Simulation summary

rhombohedral ScInGaCoO₆ [No. 146]; r²SCAN; density: 6.053 g/cm³; mean distance to the nearest neighbour: 1.960 Å; lattice constant a: 5.123 Å; lattice constant c: 13.92 Å; mean distance from the Co site to its 6 nearest neighbours: 1.930 Å
tetragonal Zn₃Pb₂S₄Se [No. 119]; r2SCAN-L (remark: doubtful: it includes the strain energy of another functional's geometry); formation energy: -0.68 eV per atom
tetragonal RuCo₈ [No. 139]; GGA-PBEsol; formation energy: 0.10 eV per atom
Hf5Zn3 [P4/mmm], -1% biaxial strain in the (001) plane; GGA-PBEsol (remark: doubtful); energy relative to the unstrained cell: 1.218 meV/atom
AuCu3-type PuAl₃, +3% (001) biaxial strain; HSE; calculated band gap: 0.00 eV
cubic ZnCu₃S₄ [No. 215]; HSE; density of states within about 0.2 eV of the Fermi level: 0.632 states/eV per atom
cubic vanadium dioxide [No. 205]; SOGGA11; formation energy: -1.71 eV per atom; vs observed: V2O4 (P21/c): formation enthalpy -342 kcal/mol (298 K)
hexagonal CN [No. 187]; r²SCAN; density of states within about 0.2 eV of the Fermi level: 0.158 states/eV per atom; mean Fermi velocity: 12.89 10⁵ m/s; energy relative to the Pnnm structure: 3031 meV/atom
orthorhombic Ag₅Pd₃Al [No. 44], +2.4% (010) biaxial strain, out-of-plane dimension fixed; optB88-vdW; density of states within about 0.2 eV of the Fermi level: 0.288 states/eV per atom
Mg4HfAg5 [P4/mmm]; PET-OMat-S (machine-learned potential); formation energy: -0.19 eV per atom
orthorhombic Al₅Sb₃Te₃ [No. 25], +1.5% (001) biaxial strain, out-of-plane dimension fixed; HSE; mean distance to the nearest neighbour: 2.640 Å; shortest distance from Te to its first shell of neighbours: 2.569 Å; longest distance from Te to its first shell of neighbours: 2.710 Å
trigonal Pb₅SnSe₆ [No. 164]; HSE; calculated band gap: 0.58 eV
NbCo4Pt [F-43m]; GGA-PBEsol (remark: without LO-TO splitting); highest zone-center phonon: 375 cm⁻¹
tetragonal Cs₃ReO₄ [No. 121]; r2SCAN0; calculated smallest direct gap: 4.266 eV
UNi4Al [F-43m]; HISS; density of states within about 0.2 eV of the Fermi level: 0.582 states/eV per atom
triclinic manganese hexafluorotitanate [No. 2], -3% (010) biaxial strain, out-of-plane dimension fixed; HSE; magnetic moment: 0.00 μB per atom
rhombohedral Ni₃CuAl₃ [No. 160]; SevenNet-0 (machine-learned potential); volume: 13.0 Å³ per atom
Sr3SnTe4 [Pmm2]; HSE; lattice constant a: 4.665 Å; lattice constant b: 13.30 Å; lattice constant c: 4.723 Å; density: 5.056 g/cm³; mean distance to the nearest neighbour: 3.240 Å; shortest distance from Sn to its first shell of neighbours: 3.071 Å
rhombohedral NiAgRh₅ [No. 160]; PET-OMat-S (machine-learned potential); formation energy: 0.09 eV per atom
orthorhombic aluminum niobate [No. 18], -1% (100) biaxial strain; GGA-PBEsol; volume: 10.0 Å³ per atom
monoclinic CaPb₃Ge₂O₈ [No. 5], +0.5% uniaxial deformation along [010]; HSE; volume: 15.6 Å³ per atom
tetragonal GeSc₂S₄ [No. 119]; optB88-vdW; electron effective mass: 0.48 electron masses
orthorhombic LiVNO [No. 59]; r2SCAN-L; density of states within about 0.2 eV of the Fermi level: 0.363 states/eV per atom
orthorhombic Hf₂ZrTiO₈ [No. 25]; GGA-PBEsol; hole mass (harmonic mean over directions): 2.659 m_e